Relaxed structures from a DFT study of the reaction SiCl4* → SiCl3* + Cl* on Si-terminated C54-TiSi2(111) precovered with 13.2 F per nm²

They can include metastable forms and reference structures, such as a clean host or a free molecule. Learned potentials proposed many of the starting structures, and made any amorphous part.

A slab (F18Si48Ti24), relaxed in rev-vdW-DF2 with the first 30 atoms held:
90
Lattice="11.8869 0 0 -3.2621 11.4608 0 0 0 27.5" pbc="T T F"
Si 0.07 2.651 6
Si 6.014 2.651 6
Si 2.945 6.471 6
Si 8.889 6.471 6
Si -0.123 10.292 6
Si 5.82 10.292 6
Si 3.042 1.896 6.934
Si 8.986 1.896 6.934
Si -0.026 5.716 6.934
Si 5.917 5.716 6.934
Si 2.849 9.536 6.934
Si 8.792 9.536 6.934
Ti 5.072 0.384 7.256
Ti 11.016 0.384 7.256
Ti 2.004 4.204 7.256
Ti 7.947 4.204 7.256
Ti -1.065 8.024 7.256
Ti 4.879 8.024 7.256
Ti -0.968 3.448 8.19
Ti 4.975 3.448 8.19
Ti 1.907 7.269 8.19
Ti 7.85 7.269 8.19
Ti -1.162 11.089 8.19
Ti 4.782 11.089 8.19
Si 1.062 1.936 8.512
Si 7.005 1.936 8.512
Si 3.937 5.757 8.512
Si 9.88 5.757 8.512
Si 0.868 9.577 8.512
Si 6.812 9.577 8.512
Si 4.018 1.23 9.41
Si 9.98 1.184 9.425
Si 0.917 5.021 9.421
Si 6.853 5.04 9.426
Si -2.14 8.885 9.402
Si 3.77 8.849 9.451
Si -0.196 7.292 9.607
Si 8.813 3.446 9.697
Si 2.88 3.481 9.718
Si 5.726 7.315 9.707
Si 2.704 11.135 9.659
Si 8.693 11.125 9.744
Si 8.778 6.536 10.485
Si 2.791 6.429 10.638
Si -0.186 10.345 10.55
Si 5.831 10.31 10.7
Si 0.037 2.704 10.798
Si 5.953 2.708 10.773
Ti 8.001 1.175 10.975
Ti -1.134 4.991 10.965
Ti 2.072 1.167 11.064
Ti 4.866 5.022 11.066
Ti 1.855 8.837 11.195
Ti 7.854 8.817 11.174
Ti -1.203 8.048 11.789
Ti 4.938 0.312 11.898
Ti 10.914 0.308 12.013
Ti 7.761 4.209 11.962
Ti 1.829 4.255 12.008
Si 0.705 6.545 11.997
Si 6.768 6.558 11.987
Ti 4.577 7.993 12.001
Si 3.871 10.494 12.016
Si 9.867 2.716 12.093
Si 3.94 2.76 12.128
Si -2.02 10.377 12.135
Si 9.078 6.334 12.83
F 2.729 8.118 12.856
Si 0.209 9.95 13.12
Si 7.425 1.474 13.401
F 1.25 5.791 13.422
Si 1.475 1.605 13.473
F 4.453 9.805 13.451
F 7.194 3.125 13.72
F 10.004 3.153 13.683
Si 4.665 5.394 13.7
Si 7.587 9.287 13.722
F 5.88 0.902 13.809
F -0.118 1.25 13.838
F 4.198 2.723 13.763
F 1.344 3.259 13.832
F 6.926 10.848 13.806
F 4.645 7.069 13.924
F 3.36 5.046 14.567
F 8.202 1.055 14.725
F 5.87 5.047 14.702
F 6.638 8.499 14.742
F 8.898 9.499 14.653
F 0.391 9.611 14.688
F 2.183 1.053 14.792
